Computed values

* wurtzite ZnO, silicon-vacancy pair (Si_Zn–V_Zn), charge +2, spin 1, about Cs symmetry, nucleus: Zn with 4 O at 1.94 to 2.00 Å, 2.0 Å from the atom with the most spin, mean of 2 alike, the lower in isotropic coupling's size of 2 such: hybrid DFT (HSE06) (remark: the isotropic part lacks core polarization) principal component of A(⁶⁷Zn) with the smallest absolute value -8.39 MHz, middle ⁶⁷Zn A-tensor principal value (ordered by magnitude) -9.12 MHz, principal component of A(⁶⁷Zn) with the largest absolute value -11.5 MHz
* InGaZnO4 in P2/m, no. 10, zinc-on-indium antisite (Zn_In), Ga and Zn ordered in rows, charge +1, spin 1, on the In site with 6 O at a mean 2.19 Å, about Cs symmetry, nucleus: Zn with 6 O at 2.05 to 2.24 Å, part of the defect, 2.09 Å from the atom with the most spin: hybrid DFT (HSE06) (remark: the isotropic part lacks core polarization) principal component of A(⁶⁷Zn) with the smallest absolute value -43.7 MHz, middle ⁶⁷Zn A-tensor principal value (ordered by magnitude) -46.7 MHz, principal component of A(⁶⁷Zn) with the largest absolute value -55.7 MHz